Calculated properties

1. HCOOH(ads) → HCO(ads) + OH(ads) on EtCp-precovered Ir(211) (1.6 (EtCp) per nm²), cell cross-section 1.82 nm^2: harmonic transition-state theory on RPBE//rev-vdW-DF2 (remark: any barrier to entering the layer is left out) log10 of the reaction probability per collision from the gas (300 °C, if the layer doesn't block it) -9.1
2. the reaction Ru(PhEt)(chd)* → Ru(chd)* + PhEt* on Ru(10-15) precovered with 5.9 CO per nm², 1.69 nm² cell, PhEt: ethylbenzene, chd: 1,3-cyclohexadiene: harmonic transition-state theory on RPBE//rev-vdW-DF2 (remark: may be too fast, as any rise to the separated fragments isn't counted) log10 of the reaction probability per collision from the gas (300 °C, if the layer doesn't block it) -11.8
3. N2H4(ad) → NH2NH(ad) + H(ad) on Mo(110) with toluene precoverage 1.1 nm⁻², cell cross-section 1.75 nm^2: harmonic transition-state theory on optB88-vdW//rev-vdW-DF2 (remark: the same calculation in rev-vdW-DF2 missed its lab check on clean surfaces' barriers; any barrier to entering the layer is left out) log10 of the reaction probability per collision from the gas (300 °C, if the layer doesn't block it) 0.0
4. the reaction Rh(CH2CHCH2)3* → Rh(CH2CHCH2)2* + CH2CHCH2* on Rh(111) precovered with 3.8 I per nm², 1.57 nm² cell: harmonic transition-state theory on RPBE//rev-vdW-DF2 (remark: any barrier to entering the layer is left out; only an estimate, as no saddle converged) log10 of the reaction probability per collision from the gas (300 °C, if the layer doesn't block it) -14.0